* monoclinic hafnium oxide, defect pair of a Ca-on-Hf substitution and a W-on-Hf substitution: HSE06 (remark: the host may rearrange around Ca_Hf–W_Hf(+3); the host may rearrange around Ca_Hf(0)) binding energy of the complex (Fermi level at the host's own trapped hole's level, energy cost of separating the pair) 0.38 eV
* α-Al2O3 (space group R-3c), C on Al's site next to C on Al's site: HSE06 binding energy of the complex (C_Al[+2] + C_Al[+2] → (C_Al–C_Al)[+4], energy cost of separating the pair) 0.56 eV, binding energy of the complex (C_Al[+1] + C_Al[+2] → (C_Al–C_Al)[+3], energy cost of separating the pair) 1.10 eV, binding energy of the complex (C_Al[+1] + C_Al[+1] → (C_Al–C_Al)[+2], energy cost of separating the pair) 1.45 eV, binding energy of the complex (C_Al[-1] + C_Al[-1] → (C_Al–C_Al)[-2], energy cost of separating the pair) 4.61 eV
* β-silicon nitride, defect pair of a C-on-Si substitution and a Si vacancy: r2SCAN (remark: some electrons of C_Si–v_Si(-6) may be the host's own; C_Si–v_Si(-6) may not be converged; C_Si–v_Si can rearrange into a lower defect; v_Si(-4) may not be converged; v_Si can rearrange into a lower defect) binding energy of the complex (C_Si[-2] + V_Si[-4] → (C_Si–V_Si)[-6], energy cost of separating the pair) -1.17 eV
* monoclinic ordered Hf0.5Zr0.5O2 (space group Pc, No. 7), defect pair of an Al-on-Hf substitution and a W-on-Hf substitution, ordered alloy: HSE06 (remark: some electrons of Al_Hf–W_Hf(-5) may be the host's own; Al_Hf–W_Hf(-5) may not be converged; some electrons of W_Hf(-6) may be the host's own; W_Hf(-6) may not be converged; the host may rearrange around W_Hf(-6)) binding energy of the complex (n-type limit, E_F = E_c, energy cost of separating the pair) -0.14 eV
* wurtzite gallium nitride (space group P63mc, No. 186), defect pair of a Cd-on-Ga substitution and a Ge-on-Ga substitution: HSE06 binding energy of the complex (p-type limit, E_F = E_v, energy cost of separating the pair) 0.16 eV, binding energy of the complex (E_F = E_v + E_g/2, energy cost of separating the pair) 0.53 eV, binding energy of the complex (n-type limit, E_F = E_c, energy cost of separating the pair) 0.53 eV, binding energy of the complex (neutral pair from neutral constituents, energy cost of separating the pair) 3.26 eV
* alpha-quartz silica (space group P3221, No. 154), defect pair of a Mg-on-Si substitution and the K interstitial: HSE06 (remark: the host may rearrange around Mg_Si–K_i(+1); Mg_Si–K_i(+1) may not be converged; the host may rearrange around Mg_Si(0)) binding energy of the complex (Mg_Si[0] + K_i[+1] → (Mg_Si–K_i)[+1], energy cost of separating the pair) 1.91 eV
* diamond cubic Si (space group Fd-3m), Sb on Si's site next to interstitial H: r2SCAN binding energy of the complex (Sb_Si[+1] + H_i[+1] → (Sb_Si–H_i)[+2], energy cost of separating the pair) -0.43 eV, binding energy of the complex (Sb_Si[+1] + H_i[-1] → (Sb_Si–H_i)[0], energy cost of separating the pair) 0.99 eV
* monoclinic ZrO2 (space group P21/c), Ga on Zr's site next to Ti on Zr's site: r2SCAN binding energy of the complex (Ga_Zr[0] + Ti_Zr[0] → (Ga_Zr–Ti_Zr)[0], energy cost of separating the pair) 0.20 eV, binding energy of the complex (Ga_Zr[-1] + Ti_Zr[0] → (Ga_Zr–Ti_Zr)[-1], energy cost of separating the pair) 0.12 eV, binding energy of the complex (Ga_Zr[-1] + Ti_Zr[-1] → (Ga_Zr–Ti_Zr)[-2], energy cost of separating the pair) -0.10 eV, binding energy of the complex (Ga_Zr[-1] + Ti_Zr[-2] → (Ga_Zr–Ti_Zr)[-3], energy cost of separating the pair) -0.20 eV
* bixbyite indium oxide, defect pair of a C-on-O substitution and a Ga-on-In substitution: HSE06 binding energy of the complex (C_O[+2] + Ga_In[0] → (C_O–Ga_In)[+2], energy cost of separating the pair) 1.16 eV
* monoclinic gallium oxide, defect pair of a Ca-on-Ga substitution and a Ga vacancy: r2SCAN (remark: Ca_Ga–v_Ga can rearrange into a lower defect; v_Ga can rearrange into a lower defect) binding energy of the complex (Ca_Ga[-1] + V_Ga[0] → (Ca_Ga–V_Ga)[-1], energy cost of separating the pair) 1.19 eV
* diamond-cubic germanium, C–vacancy pair: HSE06 binding energy of the complex (p-type limit, E_F = E_v, energy cost of separating the pair) 0.16 eV, binding energy of the complex (E_F = E_v + E_g/2, energy cost of separating the pair) 0.10 eV, binding energy of the complex (n-type limit, E_F = E_c, energy cost of separating the pair) 0.00 eV, binding energy of the complex (neutral pair from neutral constituents, energy cost of separating the pair) 0.16 eV
* 4H-silicon carbide (space group P63mc, No. 186), defect pair of an As-on-Si substitution and a native C interstitial: HSE06 binding energy of the complex (p-type limit, E_F = E_v, energy cost of separating the pair) -1.37 eV, binding energy of the complex (E_F = E_v + E_g/2, energy cost of separating the pair) -0.06 eV, binding energy of the complex (n-type limit, E_F = E_c, energy cost of separating the pair) 1.30 eV, binding energy of the complex (neutral pair from neutral constituents, energy cost of separating the pair) 1.31 eV